First-principles data

compound & space group & system & method & remark & result \\
\hline
gas-phase reaction Mo(OMe)6 + H2O → Mo(OH)(OMe)5 + MeOH & - & - & CCSD(T)//PBE0-D3(BJ) & not checked against measurements; the barrier from the reactants' complex may be much higher & ΔH‡ (298 K), one step, relative to separated reactants 57.4 kJ mol⁻¹ \\
the gas-phase reaction [B(iBu)3]2 → 2 B(iBu)3 & - & - & ωB97M-V//PBE0-D3(BJ) & not checked against measurements; the dimer is a loose pair & dissociation enthalpy (T = 298 K) 32.1 kJ mol⁻¹; ΔG$_{rxn}$ at 298 K and 1 bar -21 kJ mol⁻¹; ΔG$_{rxn}$ at 500 K and 1 bar -62 kJ mol⁻¹; ΔG$_{rxn}$ at 700 K and 1 bar -103 kJ mol⁻¹ \\
Al at the symmetric [1$\bar{1}$00] tilt grain boundary with (11$\bar{2}$4) boundary plane in hcp Ru & - & one solute atom per 0.65 nm² & r²SCAN & this method missed its lab check & lowest segregation energy, referenced to a substitutional site in bulk Ru (negative values favour segregation) -0.52 eV \\
amorphous HfO$_{2}$ with 6.7 OH/nm² & - & reaction O-H* + HfCl4 → O-HfCl3* + HCl at a full inhibitor layer of 3-hexyne (bound by hexyne + H* → C6H11*; 2.5 per nm²), less one molecule per cell,, 1.19 nm² cell & ωB97M-V//r2SCAN+rVV10 & not checked against measurements; one patch of a glass that a learned potential made & E$_{TS}$ − E(separated reactants) -1.37 eV; activation barrier relative to the adsorbed state 0.70 eV; ΔE$_{TS}$ = E$_{TS}$(with inhibitor) − E$_{TS}$(without inhibitor), best site on each surface 0.23 eV; E(adsorbed products) − E(separated reactants) -2.00 eV; ΔE$_{r}$ for non-interacting reactants going to non-interacting products -1.52 eV \\
bixbyite In$_{2}$O$_{3}$ & Ia$\bar{3}$ & bromine-on-oxygen substitution, charge +1 & r²SCAN & - & mean QTAIM charge q(O) of 3 atoms 3.1 Å from the centre of the defect -1.28 e; mean QTAIM charge q(O) of 2 atoms 3.4 Å from the centre of the defect -1.29 e; mean QTAIM charge q(O) of 2 atoms 3.6 Å from the centre of the defect -1.28 e; mean QTAIM charge q(O) of 2 atoms 4.4 Å from the centre of the defect -1.27 e; Bader charge on a single O atom at 4.6 Å from the defect centre -1.27 e \\
first intermediate in the aqueous cleavage of the Si-O bond of Si(OSiH3)2(OH)-OSiH3 (a cluster model of SiO2) by water (helped by F⁻) & - & 3 further explicit waters, etchant at 1 mol/L, associative path; at this point: adduct & ωB97M-V/SMD//B3LYP-D4 & - & Si-O Wiberg bond order (bond to the leaving group) 0.56; IAO charge on the central Si atom 1.86 e; intrinsic atomic orbital (IAO) charge of the departing oxygen -1.02 e \\
amorphous InZnO_x (In/Zn = 1/1) & - & In atom (neighbours O at 2.07, 2.11, 2.13, 2.16 and 2.39 Å; H at 2.43 Å; nearest metal Zn at 2.99 Å; 2.43 Å from the defect) at interstitial H (charge 0; as H on metal; nearest metals Zn at 1.7 Å, In at 2.1 Å, In at 2.4 Å, In at 3.0 Å and In at 3.3 Å) & LAK on r2SCAN geometries & a learned potential made the glass; the structure isn't a minimum in HSE06; the isotropic part lacks core polarization; this form is never the stable one in HSE06 & ¹¹⁵In isotropic hyperfine coupling constant -69.7 MHz; principal value of A(¹¹⁵In) with the smallest magnitude -67.2 MHz; intermediate-magnitude principal value of the ¹¹⁵In hyperfine tensor -68.6 MHz; principal value of A(¹¹⁵In) with the largest magnitude -73.4 MHz \\
surface reaction HCOOH_ads → CHOH_ads + O_ads on single-crystal Ir(111) & - & - & optB88-vdW//rev-vdW-DF2 & the same calculation in rev-vdW-DF2 missed its lab check & E$_{TS}$ − E$_{IS}$, with the adsorbed reactant as initial state 0.92 eV; E$_{TS}$ relative to the gas-phase reactant 0.17 eV \\
MeCHO adsorbed on TiN(111), with a full layer of O in the places of the next N & - & coverage 1.08 per nm², intact & r2SCAN+rVV10 & an idealized termination; a bond of the surface opens & shortest interfacial O-Ti bond, adsorbate O to substrate Ti 1.95 angstrom; maximum adsorption-induced C–O bond length change 0.056 angstrom; largest Δr(C–C) upon adsorption -0.027 angstrom; maximum adsorption-induced C–H bond length change -0.020 angstrom \\
N dopant at the O site of amorphous In-Ga-O with cation ratio In:Ga = 3:1 & - & at an O site originally bonded to Ga at 1.95 Å, In at 2.14 Å, In at 2.26 Å, In at 2.45 Å & HSE & a learned potential made the glass; not checked against measurements, and a related check on crystals missed; one site in one model & ΔE for filling V_O with ½N$_{2}$ (q = 0 → -1, E$_{F}$ = E$_{CBM}$, negative if favorable) 0.69 eV; ΔE for filling V_O with ½N$_{2}$ (q = +2 → -1, E$_{F}$ = E$_{CBM}$, negative if favorable) 1.10 eV \\
methylated amorphous SiO2 (a model of SiOCH), with 2.8 Si-CH3 and 1.4 OH per nm² & - & reaction ethanedithiol → C2H5S2* + H* (by S-H scission, opening one of the surface's Si-O bonds; ethanedithiol = 1,2-ethanedithiol), 1.45 nm² cell & r2SCAN+rVV10 & not checked against measurements; one patch of a glass that a learned potential made; the slab may have a lower form & E(adsorbed products) − E(separated reactants) -0.39 eV \\
vacancy-compensated Mg-doped ZrO$_{2}$ (monoclinic, P21/c) with 3.12% Mg on cation sites and 1.56% vacancies on O sites & - & clamped to the polar phase's (111) plane at +2% biaxial strain, in its own lowest orientation, one quasi-random Zr31MgO63 cell & r²SCAN & not checked against measurements & ⟨ε^S⟩, static relative permittivity 21.1; static κ normal to the film at fixed strain, with the long axis about 55° and the 2-fold axis about 55° off the film normal and the normal in the obtuse angle 21.5; mean electronic dielectric constant 4.92; lowest principal static dielectric constant at constant strain 18.0; intermediate principal value of the clamped static dielectric tensor 22.2; greatest principal value of the static relative permittivity tensor at zero strain change 23.2 \\